Simulation summary

compound	system	functional	remark	quadrupole coupling eQVzz/h of ²⁷Al [MHz]	net spin on the atom (in its Voronoi cell) [electrons]
aluminium nitride	complex of H at an interstitial site and an Y-for-Al substitution, charge 0, spin 1/2, about Cs symmetry, nucleus: Al with 4 N at 1.88 to 1.89 Å, 3.9 Å from the atom with the most spin, mean of 2 alike	PBEsol on HSE06 geometries	this charge is never the stable one	1.59	0.015
α-aluminum(III) oxide	complex of a Zr-for-Al substitution and a Cl-for-O substitution, charge 0, spin 1, about C1 symmetry, nucleus: Al with 6 O at 1.82 to 2.00 Å, 3.72 Å from the atom with the most spin	r2SCAN on HSE06 geometries	the ground state is unsure	-3.77	0.004